First-principles data

crystal & space group & system & theory & remark & result \\
\hline
Ru (ruthenium) & P6$_{3}$/mmc & randomly distributed substitutional Mn on Ru sites, 12.0 defects per 100 lattice sites, initialized ferromagnetically, no phonons, orientationally averaged, Mott two-current model without spin mixing & PBEsol + Kubo-Greenwood & spin mixing could raise it; functionals differ widely on it; some moments ended antiparallel, which may not be the lowest order & residual electrical resistivity 3.3 μΩ-cm; residual resistivity per unit defect concentration 0.28 μΩ cm per % of sites \\
OSG (SiCOH) with one methyl group per three Si atoms (modeled as Si$_{30}$C$_{10}$O$_{55}$H$_{30}$) & - & reaction Si-CH3 + HBr → Si-Br + CH4 of one molecule with one Si-CH3 bond, 1.83 Å bond selected for a low-energy activated complex, first shell of 3 O and 1 C for the attacked Si, 3 H and 1 Si for the leaving C, Si–C–neighbor angles 110°, 110°, 112° & PBE0-D3(BJ) on r2SCAN+rVV10 geometries & not checked against measurements; the glass is a bond-switching model & reactant complex energy with respect to the isolated molecule and the empty glass -0.25 eV \\
gas-phase reaction Mo(CO)5 + SiH(OSiH3)3 → MoH(Si(OSiH3)3)(CO)5 & - & second reactant: a molecular model of a hydride; surface modeled: silica & r2SCAN-D4//ωB97X-D3(BJ) & not checked against measurements; the saddle lies below the product; a lower saddle may exist; part of the path wasn't followed, so the barrier may be higher & enthalpy barrier at 298 K for the singlet channel relative to the free reactants -77.9 kJ mol⁻¹ \\
Mg-doped polar orthorhombic Hf$_{0.25}$Zr$_{0.75}$O$_{2}$ (Pca2₁) with Mg on 3.12% of cation sites and charge-compensating vacancies on 1.56% of O sites & - & zero external stress, one special quasi-random Zr$_{24}$Hf$_{7}$MgO$_{63}$ cell, domain-wall-free switching with interchange of the spacer and polar layers & HSE06 on r2SCAN+rVV10 geometries & not checked against measurements & energy barrier for polarization reversal 45.7 meV per formula unit \\
Ga$_{2}$O$_{3}$ (amorphous) & - & Ga atom (neighbours O at 1.81, 1.85, 1.91 and 1.92 Å; nearest metal Ga at 2.91 Å; 3.85 Å from the defect) at an O vacancy (charge +2; the missing O was bonded to 3 Ga; nearest metals Ga at 1.9 Å, Ga at 2.4 Å, Ga at 2.7 Å, Ga at 3.0 Å and Ga at 3.2 Å) & r2SCAN meta-GGA & not checked against measurements; a learned potential made the glass; without the cell's charged background, about 0.2 eV higher per unit of positive charge; with the core hole its sign may differ & initial-state ΔBE(Ga 1s) vs. the Ga mean in the defect-free film 0.18 eV; initial-state Ga 1s core-level binding energy shift relative to the same atom in the defect-free structure 0.71 eV \\
perovskite-type CaTiO$_{3}$ in which zinc replaces 1 of the calcium atoms in 8 formula units & - & relaxed to zero stress, space group Pm, pseudocubic lattice a ≤ b ≤ c & DFT-LDA & not checked against measurements & lattice parameter along the a axis 3.747 angstrom; length of lattice vector b 3.756 angstrom; unit-cell dimension c 3.791 angstrom; volume per f.u. 53.34 Å^3 \\
NiAl & Pm-3m & Ru-O pair (Ru on Ni's site and O off-centre on a vacant Ni site), CsCl type structure, 108-site supercell, 4.34 Å apart, on lattice sites 4.96 Å apart, sharing 1 host neighbour, O beside 4 Al and 1 Ni & r2SCAN meta-GGA & - & change in relaxation volume upon pair formation 0.0 Å^3; maximum displacement d$_{max}$ of the host atoms 0.30 angstrom; Bader charge on Ru -2.97 e; minimum Ru-Al distance 2.50 angstrom; off-centre shift of ruthenium relative to its lattice site 0.03 angstrom; Bader charge on O -1.72 e \\
Si0.5Ge0.5(100)-(2×1), with one Cl on each dimer atom & - & one impact of a neutral 50 eV Ar atom, incident at 75° from the normal, on a line that passes 1.96 Å from Cl 2.0 Å above the top and 1.78 Å from Cl 1.9 Å above the top, slab at 0 K, depths below the host's highest atom, negative above it & r2SCAN molecular dynamics & one trajectory, not a mean & projectile depth in the 0.8 fs snapshot -5.48 angstrom; projectile depth in the 5 fs snapshot -5.31 angstrom; projectile depth in the 9.2 fs snapshot -5.14 angstrom; projectile depth in the 13.4 fs snapshot -4.97 angstrom; projectile depth in the 17.6 fs snapshot -4.81 angstrom; projectile depth in the 21.7 fs snapshot -4.64 angstrom \\